{"formula": "orthorhombic BiLa2Te", "sg": "#59", "xc": "HSEsol", "remark": "doubtful: it includes the strain energy of another functional's geometry", "total-energy difference E − E(ordered I41/amd) [meV atom⁻¹]": 4.690}
{"formula": "orthorhombic NaBiS2 (sodium bismuth sulfide)", "sg": "#59", "xc": "PBEsol+D3(BJ)", "remark": "doubtful: it includes the strain energy of another functional's geometry", "total-energy difference E − E(ordered I41/amd) [meV atom⁻¹]": -2.194}
{"formula": "orthorhombic Cd2SSe", "sg": "#59", "xc": "LDA", "remark": "doubtful: it includes the strain energy of another functional's geometry", "total-energy difference E − E(ordered I41/amd) [meV atom⁻¹]": -2.689}